DFT results

According to HSE06@PBE, ordered Ga$_{0.5}$Al$_{0.5}$N [P3m1] (ε_[0001] = -0.75%, uniaxial) has a theoretical E$_g$ of 4.04 eV.

According to PBEsol, MnIrB$_2$P$_2$ [P1] has a theoretical E$_g$ of 0.00 eV.